DFT results

tetragonal HfZrNb₂O₈ (P4̄m2) was studied in SevenNet-0 (machine-learned potential), where its volume per atom equals 11.3 Å³/atom. Experimentally, BN (P63/mmc) has a band gap of 5.9 eV (hexagonal). Within r²SCAN+rVV10, h-boron nitride is found to have a calculated VBM–CBM gap of 4.10 eV.